Simulation summary

1. bilayer of GaSe-type GaInS2 (S-Ga-In-S from the bottom) on GaSe-type GaInS2 (S-In-Ga-S from the bottom) sliding from AbbA BccB to AbbA CaaC stacking, stacking written from the bottom layer up, anion sites capitalized: rev-vdW-DF2 (remark: not checked against measurements) shear domain-wall energy per unit length in the FK model 0.685 eV/nm, line energy of a tensile domain wall in the Frenkel-Kontorova model 1.125 eV/nm, Frenkel–Kontorova width of a tensile-type domain wall 5.94 nm
2. monoclinic HfO2 (space group P2_1/c, No. 14), O vacancy defect neighboring a Nb-on-Hf substitution (Vac_O–Nb_Hf), charge -2, spin 1/2, on the O site with 4 Hf at a mean 2.20 Å, about C1 symmetry, nucleus: Hf with 6 O at 2.10 to 2.22 Å, 3.09 Å from the atom with the most spin: HSE06 atomic spin population (Voronoi partitioning) 0.004 electrons, d-orbital spin population in the atom's PAW sphere -0.002 electrons
3. tetragonal Ru2Al3 (space group I4/mmm, No. 139), vacancy-mediated Ir diffusion, substitutional on the Al site, paired with V_Al: r2SCAN (remark: not checked against measurements; the host rearranges differently round the pair and the lone vacancy; in the lowest pair an atom of Ru has filled the Al vacancy and left its own site empty) impurity–vacancy binding energy (positive if attractive) 0.80 eV
4. the reaction Ti(CH3)Cl3* + H* → Ti(CH3)Cl2* + HCl* on Si/Ti-terminated Ti5Si3(0001): rev-vdW-DF2 (remark: this method puts whole depositions too far uphill; the program warned about an electronic state) energy of reaction with all species adsorbed separately 1.79 eV
5. reaction Ru(MeCp)2* → Ru(cyclo[C(CH2)CHCHCHCH])(MeCp)* + H* on Ru(0001) precovered with 7.5 NH per nm², simulation cell of 1.59 nm² in the surface plane: harmonic transition-state theory on r²SCAN+rVV10//rev-vdW-DF2 (remark: the same calculation in rev-vdW-DF2 missed its lab check on clean surfaces' barriers; the layer has a lower arrangement that the search missed; may be too fast, as any rise to the separated fragments isn't counted) log10(kf/s⁻¹) at 200 °C 5.7, log10(kf/s⁻¹) at 300 °C 7.0, log10(kf/s⁻¹) at 400 °C 7.9
6. bare (100) surface of TiN, ordered monolayer of the phosphonic acid C6H6F9O3P (R-PO(OH)2 → RPO3H* + ½ H2, R = 1H,1H,2H,2H-perfluorohexyl), 3.74 molecules/nm², 2 per cell: BEEF-vdW on rev-vdW-DF2 geometries (remark: not checked against measurements) SAM formation energy per molecule vs the unfunctionalized surface and gas-phase precursor (negative if exothermic) -3.22 eV, bare-substrate work function 3.14 eV
7. amorphous mixed oxide of indium, gallium and zinc in the atomic proportions 3:1:1, Zn atom (with a share of the trapped electrons; neighbours O at 1.96, 1.97 and 2.18 Å; nearest metal Zn at 2.51 Å; 1.55 Å from the defect) at an O vacancy with one H 2.1 Å away (charge -1; as H on metal; the missing O was bonded to 1 In and 3 Zn; the metals nearest to the vacant site are Zn at 1.6 Å, Zn at 1.9 Å, In at 2.0 Å, Zn at 2.7 Å and Zn at 3.3 Å): r2SCAN (remark: not checked against measurements; a learned potential made the glass; it may ionize in a larger cell; metals trap two of the electrons, and in HSE06 such forms are almost never as stable as charge +1; without the cell's charged background, about 0.2 eV higher per unit of positive charge; with the core hole its sign may differ) Zn 1s XPS binding energy shift (initial-state approximation) referenced to the mean of all Zn sites in the defect-free film 0.87 eV, initial-state ΔBE(Zn 1s) vs. the same atom without the defect 0.83 eV
8. the reaction Ir(CH2CHCH2)(CO)3* + H* → Ir(CO)3* + CH3CHCH2* on Si-terminated IrSi(011) (axes b < a < c): rev-vdW-DF2 (remark: this method missed its lab check; a lower path, on which other bonds change too, may exist; a much lower path may exist) activation energy Ea (reference: reactants adsorbed separately) 1.34 eV
9. monoclinic (P21/c) ZrO2 with N on 1.56% of the anion sites and Cl on 1.56% of the anion sites, stress-free, Zr32O62NCl cell: PBEsol (remark: not checked against measurements) relative energy with respect to the ferroelectric Pca2_1 phase -55.2 meV per formula unit
10. Al0.67Sc0.33N with dual cation substitution by Mg (2.08%) and Si (2.08%) in the layered-hexagonal (h-BN-type) phase, layers held planar, stress-free, Al30Sc16SiMgN48 SQS supercell, one configuration: r²SCAN+rVV10 average Bader charge per Al atom 2.51 e, average Bader charge per Sc atom 1.88 e, average Bader charge per Mg atom 1.70 e, average Bader charge per Si atom 3.12 e, average Bader charge per N atom -2.29 e
11. transition state of the gas-phase reaction Mo(MeCp)(CO)2(NO) + Si(NH2)4 → Mo(NHSi(NH2)3)(CO)2(NO) + MeCpH, singlet path; second reactant: a molecular model of an amino group; surface modeled: silicon nitride; MeCpH: 1-methylcyclopentadiene: ωB97X-V (remark: another of the model's groups binds in the highest saddle, which may lie too low) forming H–C bond length 1.36 angstrom, Mayer bond order of the developing hydrogen–carbon bond 0.55
12. ZrS2 (space group P-3m1), 1T polytype, in shear on (0001) along [1-100], other stresses relaxed: optB88-vdW (remark: the indices depend on the axes' setting, which may be turned 180° about c from the usual one) true shear stress τ at γ = 14% 0.37 GPa
13. cubic Rh (space group Fm-3m, No. 225), cleavage fracture on a (111) plane decorated with W_Rh substitutional defects, 4.0 W atoms/nm² (1 per 4 primitive surface cells), charge-neutral supercell, cleaved between atomic layers 2.19 Å apart, W on the relaxed cleavage surface: r2SCAN (remark: r2SCAN probably overstates the clean faces' magnetism) W Bader charge 0.97 e, shortest W-Rh interatomic distance 2.558 angstrom, W height above the topmost host atom -0.12 angstrom
14. amorphous mixed oxide of indium, gallium and zinc in the atomic proportions 2:1:1, O atom (neighbours Ga at 1.83 Å (which has 4 O), In at 2.09 Å (5 O), In at 2.18 Å (6 O); 2.47 Å from the defect) at an O vacancy with one H 2.6 Å away (charge -1; as H on metal; the missing O was bonded to 3 In; the metals nearest to the vacant site are In at 1.7 Å, In at 1.8 Å, In at 2.3 Å, In at 3.1 Å and Ga at 3.4 Å): HSE06 ΔSCF on r²SCAN geometries (remark: not checked against measurements; a learned potential made the glass; it may ionize in a larger cell; metals trap two of the electrons, and in HSE06 such forms are almost never as stable as charge +1; without the cell's charged background, about 0.2 eV higher per unit of positive charge) XPS chemical shift ΔEb of the O 1s level relative to its mean in the defect-free film -0.48 eV
15. Zn_2 on clean GaN(10-10), unreacted on the surface: rev-vdW-DF2 (remark: the same calculation in r2SCAN+rVV10 missed its lab check) energy of the heaped or upright form relative to the flat-lying form 0.39 eV
16. cubic BN, interstitial Cr (Cr_i), zero net charge: PBEsol (remark: from a small supercell, whose images affect the defect strongly; rough, as a distortion around the defect is nearly unstable) smallest eigenvalue of the on-site force-constant matrix of Cr 57.2 eV/Å², intermediate principal on-site spring constant k_mid of chromium 64.3 eV/Å², maximum principal value of the onsite force-constant tensor Φii of the chromium atom 65.0 eV/Å²
17. 4H-SiC, N-on-C substitution neighboring a Cl-on-C substitution (N_C–Cl_C), 4H polytype, charge -1, spin 1/2, on the hexagonal site of C and the hexagonal site of C, about C1 symmetry, nucleus: N with 3 Si at 1.75 to 1.78 Å, part of the defect, 3.54 Å from the atom with the most spin: DD-PBE0 on HSE06 geometries isotropic part of the nitrogen-14 hyperfine tensor 1.34 MHz, dipolar hyperfine coupling T of ¹⁴N (A∥ = A_iso + 2T) 0.08 MHz, e²Qq/h (¹⁴N) -2.13 MHz, atomic spin population (Voronoi partitioning) 0.003 electrons
18. O vacancy with added 2 F near the interface of SiO2 on Si0.5Ge0.5(001) strained to Si, distance from interface 1 into the Si0.5Ge0.5: 0.3 Å: HISS (remark: one site in one model; not checked against measurements) passivation reaction energy relative to F2 molecules, with the Fermi level at Si0.5Ge0.5 midgap (negative if exothermic) -8.57 eV, passivation reaction energy (negative if exothermic) from 2 HF, releasing H2 (Fermi level at mid-gap of Si0.5Ge0.5) -2.48 eV
19. amorphous Ga-Zn-O with Ga:Zn = 2:1, O atom (bonded to 2 Ga at 1.80 to 1.83 Å), melt-quench model no. 6, without defects: r²SCAN with semicore states (remark: such values missed their lab check; a learned potential made the glass) C_Q(¹⁷O) -5.26 MHz
20. cleavage of the Ge–Ge bond in the Ge cluster model GeH2(GeH3)-GeH3 by aqueous OH⁻, 1 M etchant, no further explicit water, associative path: LC-ωPBE-D3(BJ)/SMD//B3LYP-D4 (remark: this method missed its lab check; with so few waters the separated reactants lie too high, so the etchant seems too reactive) free energy of the product complex with respect to the isolated reactants at 25 °C 34.3 kJ mol⁻¹
21. amorphous mixed oxide of indium, gallium and zinc in the atomic proportions 2:1:2, O atom (bonded to 2 Ga and 2 Zn; 3.90 Å from the defect) at an O vacancy (charge +2; the missing O was bonded to 2 In and 1 Zn; nearest metals In at 2.3 Å, Zn at 2.6 Å, Zn at 2.8 Å, In at 2.9 Å and Zn at 3.2 Å): r2SCAN (remark: not checked against measurements; a learned potential made the glass; without the cell's charged background, about 0.2 eV higher per unit of positive charge; with the core hole its sign may differ) O 1s XPS binding energy shift (initial-state approximation) referenced to the mean of all O sites in the defect-free film 0.54 eV, initial-state ΔBE(O 1s) vs. the same atom without the defect 0.19 eV
22. amorphous mixed oxide of indium, gallium and zinc in the atomic proportions 5:1:6, O atom (neighbours Zn at 1.93 Å (which has 4 O), Zn at 1.94 Å (4 O), Ga at 2.02 Å (5 O), In at 2.25 Å (6 O)), melt-quench model no. 6, without defects: r²SCAN ΔSCF (remark: not checked against measurements; a learned potential made the glass) XPS chemical shift ΔEb of the O 1s level relative to its mean in the defect-free film -0.15 eV
23. amorphous In-Ga-Zn oxide (In:Ga:Zn = 5:1:3), Zn atom (bonded to 4 O; 2.37 Å from the defect) at interstitial H (charge -1; as a hydroxyl; nearest metals Zn at 2.4 Å, Zn at 2.5 Å, In at 2.7 Å, In at 3.0 Å and Zn at 3.1 Å): LAK on r²SCAN geometries (remark: such values missed their lab check; a learned potential made the glass; it may ionize in a larger cell; metals trap two of the electrons, and in HSE06 such forms are almost never as stable as charge +1; the sign means little, as η is near 1) C_Q(⁶⁷Zn) -21.1 MHz
24. initially clean Mo(100) with 1.3 Cl atoms added per nm², recoil ejection of MoCl from the surface, kick along the outward normal to the group MoCl as a whole with ligands that it shared with its neighbours, which has 9 Mo-Mo and 1 Cl-Mo bonds to the surface and whose Mo lies 2.11 Å below the highest atom, 0.79 nm² cell at 0 K: r2SCAN (remark: this method missed its lab check on differences between elements' cohesive energies) neutral MoCl removal energy at frozen geometry 7.57 eV
25. cubic Co (space group Fm-3m, No. 225), foreign Cu atom on the (111) crystal face, substitutional Cu in the topmost Co layer at the base of a close-packed step (type B, triangular microfacet), Cu–Cu spacing 7.3 Å along the step, unreconstructed vicinal (332) with 11.3 Å terraces: PBEsol (remark: converged only to about 0.04 eV) change in work function (Φ − Φ_clean) 0.03 eV
26. Os2Al3 (space group I4/mmm), N at a vacancy of Os near Os on Al's site, replacing one 2a Al atom: r2SCAN (remark: it's magnetic in only some functionals) distance from the N defect atom to the nearest Os site of the perfect lattice 1.29 angstrom
27. a shorted capacitor of polar (Pca21) Hf0.5Zr0.5O2 (001) between Mo(110) electrodes, 8 cation planes thick, ordered alloy, bcc Mo strained to fit the film, abrupt single-domain model, polarization counted from cubic fluorite, with Al in place of the metal of the electrode's first plane at its top interface, polarized toward the top interface: r²SCAN+rVV10 (remark: not checked against measurements) polarization along the film normal for the mid-film structure at zero electric field, with respect to cubic fluorite 45.6 μC/cm², electric displacement at the centre of the film 43.2 μC/cm², perpendicular strain ε⊥ at the centre of the film, measured from bulk with the same in-plane lattice 0.3 %, mean bulk cation–anion polar displacement along the out-of-plane direction 0.29 angstrom
28. a-HfO2 on monolayer WS2, O atom (bonded to 1 O at 1.44 Å and 3 Hf at 2.30 to 2.32 Å; 1.4 Å from the defect's centre; 3.2 Å into the amorphous HfO2 from the interface) at an O dangling bond (backed by one Hf) (charge +1; 2.5 Å into the amorphous HfO2 from the interface) in a stack: PBEsol ΔSCF on HSE06+D3(BJ) geometries (remark: atoms' shifts narrowly missed their lab check; one small model of the interface; atoms move off their sites) O 1s BE shift (reference: mean peak position inside the amorphous HfO2, defect absent) 2.61 eV, O 1s core-level shift in the initial-state approximation, relative to the average for atoms inside the amorphous HfO2 in the absence of the defect 2.58 eV, total minus initial-state O 1s BE shift, both measured from the mean line inside the amorphous HfO2 with the defect absent 0.03 eV
29. AlN, Ge-on-Al substitution neighboring a Ga-on-Al substitution (Ge_Al–Ga_Al), charge +1, atom: Ge with 4 N at 1.87 to 1.88 Å, part of the defect: r²SCAN ΔSCF (remark: such values missed their lab check) Ge 2p XPS chemical shift vs. Ge on the Al site (q = +1) -0.03 eV, Ge 2p initial-state CLS vs. Ge_Al (q = +1) -0.02 eV, final-state component of the Ge 2p CLS (vs. Ge_Al with q = +1) -0.01 eV
30. Ni adsorbed on free-standing monolayer 1T-SnS2: r²SCAN+rVV10 with spin–orbit coupling (remark: at one charge the adatom has sunk in, nearly as a split interstitial; such values missed their lab check) E(2+/+) - E_VBM -0.48 eV, E_CBM - E(2+/+) 2.44 eV, ε(+2/+1) − E_vac -7.59 eV
31. amorphous In-Zn-O with In:Zn = 5:1, O atom (bonded to 3 In at 2.03 to 2.17 Å), melt-quench model no. 5, without defects: r²SCAN with semicore states (remark: such values missed their lab check; a learned potential made the glass) C_Q(¹⁷O) 5.44 MHz
32. amorphous In-Ga-O with In:Ga = 1:1, Ga atom (bonded to 5 O; to 6 O without the defect; 3.99 Å from the defect) at an O vacancy holding one H (charge -1; as H on metal; the missing O was bonded to 4 In; nearest metals In at 2.0 Å, In at 2.1 Å, In at 2.3 Å, In at 2.4 Å and In at 3.8 Å): r2SCAN (remark: such values missed their lab check; a learned potential made the glass; it may ionize in a larger cell; metals trap two of the electrons, and in HSE06 such forms are almost never as stable as charge +1) ⁷¹Ga NMR quadrupolar coupling parameter C_Q 29.1 MHz, asymmetry parameter of the nuclear quadrupole interaction 0.52